Calculated properties

When a surface O atom (bonded to 2 Zr, and to Al of the adsorbate; level with the adsorbate-free surface's top heavy atom) beside intact adsorbed AlEt3 on clean (-111) face of ZrO₂ in the monoclinic phase (θ = 0.75 nm⁻²) is calculated with r2SCAN ΔSCF on r2SCAN+rVV10 geometries (remark: its lab check passed, but had no case like this), the core-level O 1s binding energy (from the vacuum level of the adsorbate-free surface, calibrated to one measured line) is 534.91 eV, the core-level O 1s binding-energy shift (relative to the substrate's own line) is -0.24 eV, the initial-state part of the O 1s shift (relative to the substrate's own line) is -0.66 eV and the final-state (screening) part of the O 1s shift (relative to the substrate's own line) is 0.42 eV.
When a surface O atom (bonded to 2 Ga, and to Zr of the adsorbate; 0.1 Å below the adsorbate-free surface's top heavy atom; one of 2 alike) beside reacted ZrCl4 (split into Cl3Zr (on Ga and O) and Cl (on Ga)) on clean β-Ga₂O₃(010) surface (θ = 0.73 nm⁻²) is calculated with HSE06 ΔSCF on r2SCAN+rVV10 geometries (remark: its lab check passed, but had no case like this; the surface is metastable, as it has a lower form; other products may be lower), the core-level O 1s binding energy (from the vacuum level of the adsorbate-free surface, calibrated to one measured line) is 535.99 eV and the core-level O 1s binding-energy shift (relative to the substrate's own line) is -0.30 eV.
When an O atom (in C5H7O2; bonded to C, and to 2 La of the surface) of reacted acetylacetone (enol) (split into C5H7O2 (on La) and H (on O)) on hydroxylated (0001) surface of hexagonal La₂O₃ with 10.0 OH groups per nm² (θ = 0.83 nm⁻²) is calculated with PBEsol ΔSCF on r2SCAN+rVV10 geometries (remark: its lab check passed, but had no case like this; one of several forms of this termination; the surface is metastable, as it has a lower form; other products may be lower; a little less sure, as it converged slowly), the core-level O 1s binding energy (from the vacuum level of the adsorbate-free surface, calibrated to one measured line) is 535.35 eV.
When an O atom (in C11H19O2; bonded to C, and to Cu of the surface; one of 2 alike) of reacted 2,2,6,6-tetramethyl-3,5-heptanedione (enol) (split into C11H19O2 (on Cu) and H (on O)) on bare Cu₂O(111) surface (θ = 0.81 nm⁻²) is calculated with HSE06 ΔSCF on r2SCAN+rVV10 geometries (remark: its lab check passed, but had no case like this; another termination may be more stable; the surface is metastable, as it has a lower form; includes a rearrangement of the slab; other products may be lower; less sure, as electrons probably drifted into a level that the hole pulls down), the core-level O 1s binding energy (from the vacuum level of the adsorbate-free surface, calibrated to one measured line) is 536.73 eV and the core-level O 1s binding-energy shift (relative to the substrate's own line) is 1.06 eV.
We ran PBEsol ΔSCF on r2SCAN+rVV10 geometries on a surface O atom (bonded to H and Zn, and to Ga of the adsorbate; donating an H bond to O; 0.6 Å above the adsorbate-free surface's top heavy atom; one of 2 alike) beside reacted GaEt3 (split into C4H10Ga (on O) and C2H5 (on Zn)) on hydroxylated wz-ZnO(0001) (5.6 μ-OH nm⁻²) (θ = 0.92 nm⁻²) (remark: its lab check passed, but had no case like this; the slab has an unscreened polarization field; the slab's own field lowers the top's lines by roughly 0.2 eV against the substrate's; other products may be lower) and found that its core-level O 1s binding energy (from the vacuum level of the adsorbate-free surface, calibrated to one measured line) is 534.59 eV and its core-level O 1s binding-energy shift (relative to the substrate's own line) is 1.07 eV.
When a surface O atom (bonded to Si, and to O of the adsorbate; 2.2 Å below the adsorbate-free surface's top heavy atom) beside adsorbed atomic O on α-quartz SiO₂(10-10) (vicinal silanol density 7.6 nm⁻²) (θ = 0.76 nm⁻²) is calculated with r2SCAN ΔSCF on r2SCAN+rVV10 geometries (remark: its lab check passed, but had no case like this; at best metastable, as a reacted form is lower; a bond of the surface opens; less sure, as electrons probably drifted into a level that the hole pulls down), the core-level O 1s binding energy (from the vacuum level of the adsorbate-free surface, calibrated to one measured line) is 539.21 eV, the core-level O 1s binding-energy shift (relative to the substrate's own line) is 1.09 eV and the final-state (screening) part of the O 1s shift (relative to the substrate's own line) is -0.30 eV.
We ran r2SCAN ΔSCF on r2SCAN+rVV10 geometries on an O atom (in C3H9O3Ti; bonded to C and Ti, and to Ti of the surface) of the adsorbed product of the step O-H* + Ti(OMe)4 → O-Ti(OMe)3* + MeOH on hydroxylated anatase TiO₂(001) at a terminal OH coverage of 4.7 nm⁻² (θ = 0.78 nm⁻²) (remark: its lab check passed, but had no case like this; the real surface's full reconstruction is left out; the product may have lower forms) and found that its core-level O 1s binding energy (from the vacuum level of the adsorbate-free surface, calibrated to one measured line) is 537.20 eV, its core-level O 1s binding-energy shift (relative to the substrate's own line) is 1.55 eV, its initial-state part of the O 1s shift (relative to the substrate's own line) is 0.55 eV and its final-state (screening) part of the O 1s shift (relative to the substrate's own line) is 1.00 eV.
When a surface O atom (bonded to H and 2 Al, and to Hf of the adsorbate; donating an H bond to O; 1.3 Å below the adsorbate-free surface's top heavy atom) beside intact adsorbed Hf(OiPr)4 on am-Al₂O₃ with a surface OH concentration of 7.2 per nm² (θ = 0.45 nm⁻²) is calculated with r2SCAN ΔSCF on r2SCAN+rVV10 geometries (remark: its lab check passed, but had no case like this; one small patch, and a learned potential made the glass; the surface is metastable, as it has a lower form), the core-level O 1s binding energy (from the vacuum level of the adsorbate-free surface, calibrated to one measured line) is 537.12 eV, the core-level O 1s binding-energy shift (relative to the substrate's own line) is 1.09 eV, the initial-state part of the O 1s shift (relative to the substrate's own line) is 0.79 eV and the final-state (screening) part of the O 1s shift (relative to the substrate's own line) is 0.30 eV.
When an O atom (in C4H10O2Sb; bonded to C and Sb; one of 2 alike) of the adsorbed product of the step N-H* + Sb(OEt)3 → N-Sb(OEt)2* + EtOH on β-Si₃N₄(0001) (6.0 NH₂/nm², 6.0 NH/nm²) (θ = 0.67 nm⁻²) is calculated with PBEsol ΔSCF on r2SCAN+rVV10 geometries (remark: its lab check passed, but had no case like this; the product may have lower forms; less sure, as electrons probably drifted into a level that the hole pulls down), the core-level O 1s binding energy (from the vacuum level of the adsorbate-free surface, calibrated to one measured line) is 535.44 eV.
When an added O atom (bonded to 6 Ti at 2.17 to 2.21 Å; 4.2 Å into the electrode from the electrode's outer plane) at O on N's site (4.2 Å into the electrode from the electrode's outer plane) in a stack of non-crystalline HfO₂ confined between the (001) faces of two TiN electrodes is calculated with r2SCAN ΔSCF (remark: atoms' shifts narrowly missed their lab check; one small model of the interface; the stack has a lower, rebuilt form), the core-level O 1s binding energy (from the Fermi level, calibrated to one measured line) is 531.39 eV.
We ran PBEsol ΔSCF on r2SCAN+rVV10 geometries on an O atom (bonded to H, and to Si of the surface) of intact adsorbed OH on 2×1-reconstructed Si(100) slab with both atoms of every dimer singly H-terminated (θ = 0.85 nm⁻²) (remark: its lab check passed, but had no case like this; a bond of the surface opens) and found that its core-level O 1s binding energy (from the vacuum level of the adsorbate-free surface, calibrated to one measured line) is 536.78 eV.
When a surface O atom (bonded to 2 Hf; level with the adsorbate-free surface's top heavy atom) beside intact adsorbed iPrOH on clean (001) face of HfO₂ in the monoclinic phase (θ = 0.95 nm⁻²) is calculated with HSE06 ΔSCF on r2SCAN+rVV10 geometries (remark: its lab check passed, but had no case like this; the surface is metastable, as it has a lower form; at best metastable, as a reacted form is lower; a bond of the surface opens), the core-level O 1s binding energy (from the vacuum level of the adsorbate-free surface, calibrated to one measured line) is 534.93 eV and the core-level O 1s binding-energy shift (relative to the substrate's own line) is -1.12 eV.
When a surface O atom (bonded to H, and to Al of the adsorbate; accepting an H bond from O; 0.6 Å above the adsorbate-free surface's top heavy atom) beside reacted AlMe3 (split into C2H7AlO (with OH from the slab, with no bond to the surface) and CH3 (on Si)) on Si₀.₅Ge₀.₅(100) surface with OH bound to the Si atom and H to the Ge atom of each dimer, on alternating sides of the row (θ = 0.82 nm⁻²) is calculated with HSE06 ΔSCF on r2SCAN+rVV10 geometries (remark: its lab check passed, but had no case like this; one random arrangement of the alloy; other products may be lower), the core-level O 1s binding energy (from the vacuum level of the adsorbate-free surface, calibrated to one measured line) is 536.25 eV.
When an O atom (bonded to 3 Ti at 2.06 to 2.54 Å and 2 Hf at 2.17 to 2.27 Å; 2.6 Å from the defect's centre; 1.5 Å outside the electrode's outer plane that the polarization points away from) at interstitial H (1.8 Å into the orthorhombic Hf0.5Zr0.5O2 from the electrode's outer plane that the polarization points away from) in a stack of orthorhombic Hf0.5Zr0.5O2 between TiN(111) electrodes is calculated with LAK ΔSCF on r2SCAN geometries (remark: atoms' shifts narrowly missed their lab check; one small model of the interface; the stack's own moments are left out; the oxide's binding energies are probably too high), the core-level O 1s binding energy (from the Fermi level, calibrated to one measured line) is 531.13 eV.
When an O atom (bonded to H and C, and to In of the surface; donating an H bond to O) of intact adsorbed MeOH on bixbyite In₂O₃ exposing an adsorbate-free (111) plane (θ = 0.56 nm⁻²) is calculated with r2SCAN ΔSCF on r2SCAN+rVV10 geometries, the core-level O 1s binding energy (from the vacuum level of the adsorbate-free surface, calibrated to one measured line) is 538.26 eV, the core-level O 1s binding-energy shift (relative to the substrate's own line) is 3.32 eV, the initial-state part of the O 1s shift (relative to the substrate's own line) is 1.45 eV and the final-state (screening) part of the O 1s shift (relative to the substrate's own line) is 1.87 eV.
We ran r2SCAN ΔSCF on an O atom (bonded to 3 Zr at 2.07 to 2.23 Å; 0.6 Å from the defect's centre; 4.5 Å into the amorphous ZrO2 from the electrode's outer plane) at an O vacancy (3.9 Å into the amorphous ZrO2 from the electrode's outer plane) in a stack of TiN(001)/a-ZrO₂/TiN(001) MIM structure with 5.2 added oxygen atoms per nm² (remark: atoms' shifts narrowly missed their lab check; one small model of the interface; includes a wider rearrangement of the stack; atoms move off their sites; the defect has rebonded away from its first site; the oxide's binding energies are probably too high) and found that its core-level O 1s binding energy (from the Fermi level, calibrated to one measured line) is 530.36 eV.
We ran r2SCAN ΔSCF on r2SCAN+rVV10 geometries on a surface O atom (bonded to 2 H and Ga; donating 2 H bonds to O; 0.1 Å below the adsorbate-free surface's top heavy atom) beside the adsorbed product of the step O-H* + Si2Cl6 → O-Si(SiCl3)Cl2* + HCl (SiCl3 = trichlorosilyl) on GaN(0001) with 75% OH and 25% H₂O on the top-layer Ga sites (θ = 0.95 nm⁻²) (remark: its lab check passed, but had no case like this; the slab has an unscreened polarization field; the surface is metastable, as it has a lower form; the slab's own field lowers the top's lines by roughly 0.2 eV against the substrate's; the product may have lower forms) and found that its core-level O 1s binding energy (from the vacuum level of the adsorbate-free surface, calibrated to one measured line) is 538.06 eV.
We ran r2SCAN ΔSCF on r2SCAN+rVV10 geometries on an O atom (in CO; bonded to C; O-C 1.18 Å) of reacted Cr(CO)6 (split into C4CrO4 (on Rh) and 2 × CO (on Rh)) on Rh(111) (clean surface) (θ = 1.01 nm⁻²) (remark: its lab check passed, but had no case like this; other products may be lower) and found that its core-level O 1s binding energy (from the Fermi level, calibrated to one measured line) is 530.35 eV.
We ran RPBE ΔSCF on r2SCAN+rVV10 geometries on a surface O atom (bonded to Ir, and to Mo of the adsorbate; 0.8 Å above the adsorbate-free surface's top heavy atom) beside intact adsorbed MoCl5 on 0.25 ML O(fcc)/Ir(111)-(2×2) (θ = 0.98 nm⁻²) (remark: its lab check passed, but had no case like this; may be in another magnetic state; at best metastable, as a reacted form is lower; a bond of the surface opens) and found that its core-level O 1s binding energy (from the Fermi level, calibrated to one measured line) is 530.28 eV.